Computed values

Q: What does r2SCAN give for Nb4GaSb2 [I4/mcm]?
A: The volume is 19.6 Å³ per atom.

Task: estimate the r2SCAN+rVV10 shifted to the HSE06 gap result for Ag1 Cs1 Np1 S3 [Cmcm].
Answer: refractive index at long wavelengths 2.39, electronic permittivity 5.69, refractive index at 589 nm 2.79, birefringence at long wavelengths 0.307, birefringence at 589 nm 0.703 and onset of direct absorption at 1 per μm 2.08 eV

Task: estimate the r2SCAN + SOC result for Ca1 Co1 N1 [P42/mmc].
Answer: orbital moments (spins along c, Co) 0.066 μB and orbital moments (spins along a, Co) 0.043 μB

Task: estimate the r2SCAN result for Al3 S1 Zr5 [P63/mcm].
Answer: magnetisation 0.015 T and spin polarisation at Fermi level 4 %

Task: estimate the r2SCAN result for K3 S10 V5 [P1].
Answer: hole mass (at 17° from a) 2.9 m_e, hole mass (at 12° from [10−1]) 4.6 m_e and hole mass (at 12° from the normal to the ac plane) 8.0 m_e

Task: estimate the r2SCAN shifted to the HSE06 gap result for Np2 Pa2 S7 [Cm].
Answer: theoretical onset above band gap 0.00 eV, onset of direct absorption at 10 per μm 0.65 eV, direct absorption at 589 nm 19 per μm and efficiency of an ideal solar cell 0.5 μm thick by direct absorption 20.2 %

Task: estimate the r2SCAN result for Ba1 Ga1 La1 [P4/nmm].
Answer: mean interband ε2 from 800 to 2500 nm 29

Task: estimate the r2SCAN result for Cr2 Mn1 Ni9 [P4/mmm].
Answer: interband ε2 (3 eV) 22 and interband ε2 (5 eV) 5.0

Task: estimate the r2SCAN result for Ge2 O6 Ti1 [C2/c].
Answer: electrons per atom (filled shells, O 2p) 5.0 and band centre from the valence band top (filled shells, O 2p) -2.12 eV

Task: estimate the r2SCAN result for Ir1 Mg2 Pt9 [P4/mmm].
Answer: states at Fermi level with spin-orbit coupling 0.88 per eV per atom and cohesive energy with spin-orbit coupling 5.05 eV/atom

Q: What does r2SCAN give for Ga2 Mg1 Ni1 Pd4 [P4/mmm]?
A: The interband ε2 (3 eV) is 9.8 and the interband ε2 (5 eV) is 6.7.

Q: What does r2SCAN give for Ca8 Cu2 Mg1 [C2/m]?
A: The resistivity times mean free path along worst axis is 30.1 ×10⁻¹⁶ Ω m².

Q: What does r2SCAN give for AgBiW2O8 [C2/m]?
A: The electrons per atom (filled shells, Ag 4d) is 9.9, the band centre from the valence band top (filled shells, Ag 4d) is -1.20 eV, the electrons per atom (filled shells, Bi 6s) is 1.8, the band centre from the valence band top (filled shells, Bi 6s) is -8.12 eV, the electrons per atom (filled shells, Bi 6p) is 1.1 and the band centre from the valence band top (filled shells, Bi 6p) is -4.70 eV.

Q: What does r2SCAN give for Li2 Pb3 Se4 [C2/m]?
A: The r2SCAN gap without the coupling is 1.35 eV.

Task: estimate the r2SCAN result for B1 Cl4 Na1 [I-42m].
Answer: nearest neighbours (B–Cl) 1.86 Å and nearest neighbours (Na–Cl) 2.97 Å

Task: estimate the r2SCAN result for the 119Sn Mössbauer spectrum of Pt7SnSb2 [I4/mmm].
Answer: isomer shift against CaSnO3 or SnO2 (Sn) 1.32 mm/s, quadrupole splitting (Sn) -0.13 mm/s, field gradient Vzz (Sn) 1.61 ×10²¹ V/m² and field gradient's asymmetry (Sn) 0.00